OFR2 gives Ba2 Ca1 Fe2 O9 Ru1 (P-3m1, No. 164) (remark: doubtful: it includes the strain energy of another functional's geometry) an enthalpy of mixing ΔH<sub>mix</sub> from the P-3m1 end members Ba<sub>3</sub>RuFe<sub>2</sub>O<sub>9</sub> and Ca<sub>3</sub>RuFe<sub>2</sub>O<sub>9</sub> of 9.397 meV atom⁻¹.
DFT (PBEsol) predicts that MgLa2Zn4Si3 (P-4m2) has a second-order elastic constant C<sub>33</sub> of 131.0 GPa, a second-order elastic constant C<sub>44</sub> of 59.94 GPa and a Voigt-Reuss-Hill Poisson ratio ν<sub>VRH</sub> of 0.244.
HSE06 hybrid DFT gives aragonite calcium carbonate (Pnma, No. 62) a calculated energy gap of 6.27 eV.
optB86b-vdW predicts that a (100) slab of Ca2 Cr1 N3 (P-1, No. 2) (14.1 Å film) has an electron affinity χ of 2.05 eV.
mBEEF predicts that a neutral Ti vacancy (site 4 of 4) in Ti6InBi (Amm2) (32-atom cell) (remark: doubtful: the average over energy may be far from the value at the Fermi level itself, and can even change the other way) has an electronic DOS in a window of about ±0.4 eV centered on the Fermi energy of 1.202 states/eV per atom.
HISS predicts that the (100) surface of MgLa2Y (I-4m2) (9.9 Å film) has an E<sub>vac</sub> − E<sub>F</sub> of 2.87 eV.
DFT (PBEsol) gives Ca1 Cu2 In1 (Pmma, No. 51) an electronic DOS in a window of about ±0.4 eV centered on the Fermi energy of 0.400 states/eV per atom.
SevenNet-0 (machine-learned potential) predicts that Ir1 O1 Ti3 (Cmcm, No. 63) (remark: doubtful: it relaxed to a cell whose proportions differ from the given one's by over 8%) has a cell volume per atom of 13.7 A^3/atom.
SevenNet-l3i5 (machine-learned potential) predicts that ZnCdHg2S3Se (Pm) has a v<sub>t</sub> (polycrystal) of 1.621 km/s and an elastic-constant Debye temperature T<sub>D</sub> of 183.7 K.
HSE06@PBE predicts that a (100) slab of Al1 Ga2 N3 (Cmc2<sub>1</sub>, No. 36) (9.5 Å film) has an ionization potential (IP) of 6.78 eV.
PET-OMat-S+D3(BJ) (machine-learned potential) gives Al4 As3 In1 Sb2 (Cm, No. 8) an elastic-constant Debye temperature T<sub>D</sub> of 297.7 K.
r2SCAN meta-GGA predicts that Ag2 Ra1 S4 Si1 (I222, No. 23) has a strong-absorption edge at α = 10 × 10⁴ cm⁻¹ of 3.346 eV, a reflectivity at 589 nm of 19.10 %, a RI at 589 nm of 2.553, an extinction coefficient κ (λ = 589 nm) of 0.007, a RI at 193 nm of 2.284 and an extinction coefficient κ (λ = 193 nm) of 1.381.